DFT results

ε-diindium trisulfide / DFT (PBE) / hole effective mass (harmonic mean over directions) 0.694 m0
Ga2AlAs3 (space group Imm2) / DFT (PBEsol) / hole effective mass (harmonic mean over directions) 0.098 m0
corundum-type In2O3 (space group R-3c) / DFT (PBE) (remark: doubtful) / hole effective mass (harmonic mean over directions) 3.342 m0
SiO2 (space group P6222), +2% biaxial strain in the (0001) plane / optB88-vdW (remark: doubtful) / hole effective mass (harmonic mean over directions) 2.551 m0
ordered Hf<sub>0.5</sub>Zr<sub>0.5</sub>Se<sub>2</sub>, two-dimensional crystal, +2.4% uniaxial strain in its plane, at right angles to a shortest lattice vector, other dimensions held / GLLB-SC / hole effective mass (harmonic mean over directions) 0.213 m0
melilite-type Ba<sub>2</sub>CdGe<sub>2</sub>O<sub>7</sub>, on the lattice of Ba2ZnGe2O7 / DFT (PBEsol) / hole effective mass (harmonic mean over directions) 1.453 m0
barium zirconium tin oxide (Ba<sub>2</sub>ZrSnO<sub>6</sub>) (space group P4/mmm), +2.4% biaxial strain in the (001) plane, other dimensions held / r2SCAN meta-GGA / hole effective mass (harmonic mean over directions) 1.447 m0
K5PS4Cl2 (space group Amm2), on the lattice of Ag5PS4Cl2 / r2SCAN meta-GGA / hole effective mass (harmonic mean over directions) 1.179 m0
potassium lanthanum tin oxide (KLaSn<sub>2</sub>O<sub>6</sub>) (space group P4/mmm) / DFT (PBE) (remark: doubtful) / hole effective mass (harmonic mean over directions) 2.215 m0
ordered W<sub>0.5</sub>Mo<sub>0.5</sub>O<sub>3</sub> (space group Amm2), at 3 GPa / vdW-DF2 (remark: doubtful) / hole effective mass (harmonic mean over directions) 1.744 m0
scandium gallium aluminum nitride (ScGa<sub>2</sub>AlN<sub>4</sub>) (space group P3m1) / DFT (PBEsol) / hole effective mass (harmonic mean over directions) 0.783 m0
wurtzite cadmium(II) telluride, -0.5% uniaxial strain along [1-100] / DFT (PBEsol) / hole effective mass (harmonic mean over directions) 0.167 m0 / elastic strain energy 0.126 meV atom⁻¹ / uniaxial stress σ (positive in tension) -0.196 GPa; vs experiment: unstrained CdTe (F-43m): hole mass = 0.72 m_e
sodium silver bismuth sulfide (Na<sub>2</sub>AgBi<sub>3</sub>S<sub>6</sub>) (space group C2/m), +0.5% biaxial strain in the (001) plane / r2SCAN meta-GGA / hole effective mass (harmonic mean over directions) 0.513 m0
strontium zirconium lead oxide (Sr<sub>2</sub>ZrPbO<sub>6</sub>) (space group Pmm2) / DFT (PBE) (remark: doubtful) / hole effective mass (harmonic mean over directions) 1.422 m0
silver tetrafluoroaurate (space group I4/mcm) / GLLB-SC / hole effective mass (harmonic mean over directions) 2.350 m0
Ge3SiO8 (space group R-3), +2.4% biaxial strain in the (0001) plane / DFT (PBEsol) / hole effective mass (harmonic mean over directions) 0.580 m0 / elastic strain energy 16.80 meV atom⁻¹ / mean in-plane stress σ<sub>∥</sub> (positive = tensile) 12.95 GPa
Sn<sub>2</sub>Pb<sub>2</sub>SeTe<sub>3</sub> (space group Pm) / rev-vdW-DF2 / hole effective mass (harmonic mean over directions) 0.210 m0
cubic strontium tin oxide (space group Pm-3m), -2% uniaxial strain along [111] / TPSS / hole effective mass (harmonic mean over directions) 0.987 m0 / elastic strain energy 3.906 meV atom⁻¹ / uniaxial stress σ (positive in tension) -4.448 GPa
PbFCl-type yttrium oxide chloride, -1.5% biaxial strain in the (001) plane / DFT (PBEsol) (remark: doubtful) / hole effective mass (harmonic mean over directions) 0.943 m0
HfZr<sub>2</sub>SiO<sub>8</sub> (space group I-4), at 20 GPa / WC / hole effective mass (harmonic mean over directions) 1.895 m0
Pb<sub>4</sub>Zr<sub>2</sub>Sb<sub>2</sub>O<sub>13</sub> (space group Imm2), -1.2% uniaxial strain along [100] / DFT (PBEsol) (remark: doubtful) / hole effective mass (harmonic mean over directions) 0.890 m0
rubidium bismuth arsenide (Rb<sub>6</sub>BiAs) (space group P4/mmm), at 6 GPa / DFT (PBE) (remark: doubtful) / hole effective mass (harmonic mean over directions) 0.790 m0
AlB<sub>3</sub>N<sub>4</sub> (space group Imm2), at 4 GPa / PBE+D3(BJ) (remark: doubtful) / hole effective mass (harmonic mean over directions) 1.112 m0
CaPbZrTiO<sub>6</sub> (space group Pm), +1% biaxial strain in the (010) plane / DFT (PBEsol) (remark: doubtful) / hole effective mass (harmonic mean over directions) 1.989 m0